compound  system  functional  remark  quadrupole coupling C_Q of ⁷¹Ga [MHz]
low-density a-InGaZnO4 (ρ = 4.75 g/cm³)  Ga atom (bonded to 4 O at 1.79 to 1.95 Å), quenched sample no. 4, free of defects  LAK on r2SCAN geometries  such values missed their lab check; a learned potential made the glass  -20.6